Calculated properties

compound & symmetry & system & method & result \\
\hline
Sn$_{2}$Ge$_{2}$S$_{3}$Se$_{5}$ & Pm, No. 6 & 2D sheet, thickness 1 layer & rVV10 & formation energy -0.15 eV/atom \\
BaCaCuO3 & P-1 & Rb substituting for Ba, 1 in 6 & r2SCAN & density of states within about 0.4 eV of the Fermi level 0.104 states/eV per atom \\